Calculated properties

formula; space group; system; method; remark; result
β-Fe2O(PO4); -; (1 1 0) slab, outermost layer half a layer of Fe2O4, subsurface OP, Fe2O4 and OP, pattern: 1 of 2 that end so; r²SCAN; -; tensile surface stress averaged over directions 0.2 N/m
CuHg2AlS4; I-4; Al vacancy; r2SCAN with HSE06 band edges; -; "unpaired electrons (charge +1) 0.00; unpaired electrons (charge 0) 1; unpaired electrons (charge -1) 0.00; unpaired electrons (charge -2) 1; unpaired electrons (charge -3) 0.00"
Cu2GaAlSe2S2; C2; Cu-site Mg, 2a site (0, 0, 0), most favorable growth conditions for the defect; r2SCAN with HSE06 band edges; further charges may be stable; "formation energy with Fermi level at valence band top (charge +1) -0.56 eV; formation energy with Fermi level at valence band top (charge -1) 3.64 eV"
InGaAs2(1 1 0) surface; I-42d; outermost layer As, subsurface InGa, from the bulk band edges; r2SCAN+rVV10; -; electron affinity 4.59 eV
HfZrO4; Pc; Cr migration by the interstitial mechanism, ordered ferroelectric, charge 0, unpaired electrons: 2; HSE06; "If the spin changes on the way, to 4 unpaired electrons, the barrier in r2SCAN could be as low as 1.94 eV; If the spin changes on the way, to 4 unpaired electrons, the barrier in HSE06 could be as low as 1.79 eV"; migration barrier (along [1 0 0]) 2.25 eV
SiSe2; I4/mcm; Mn on Si's site; r2SCAN+rVV10 with HSE06 band edges; further charges may be stable; "unpaired electrons (charge 0) 3; unpaired electrons (charge -1) 4; unpaired electrons (charge -2) 5"
Ca2Zr7O16(11-23) surface; R-3; outermost layer 5 O, subsurface 3 O, from the bulk band edges; r²SCAN; -; electron affinity 2.42 eV
TbCuS2(1 0 2) surface; P21/c; outermost layer Cu, subsurface Tb, from the bulk band edges; r²SCAN; 4f levels left out; ionization potential 4.78 eV